compound; system; method; remark; result
NiAl(110) (clean surface); "surface Ni atom (bonded to 6 Al and 4 Ni, and to Al of the adsorbate; 0.2 Å below the adsorbate-free surface's top heavy atom) beside intact adsorbed AlMeCl2, surface coverage 1.08 nm⁻²"; PBEsol ΔSCF on r2SCAN+rVV10 geometries; its lab check passed, but had no case like this; "core-level Ni 2p3/2 binding energy (from the Fermi level, calibrated to one measured line) 853.12 eV; core-level Ni 2p3/2 binding-energy shift (relative to the substrate's own line) 0.25 eV"
bare NiSi(010), in the setting Pnma, whose b is the shortest axis; "surface Ni atom (bonded to 4 Si, and to Mg of the adsorbate; level with the adsorbate-free surface's top heavy atom) beside intact adsorbed MgCp2, coverage 0.89 per nm²"; r2SCAN ΔSCF on r2SCAN+rVV10 geometries; "its lab check passed, but had no case like this; the thin slab distorts; the surface is metastable, as it has a lower form; partly dissociated, with a bond stretched by over 18%; its calibration, in a metal, may not carry over; at best metastable, as a reacted form is lower"; core-level Ni 2p3/2 binding energy (from the Fermi level, calibrated to one measured line) 853.05 eV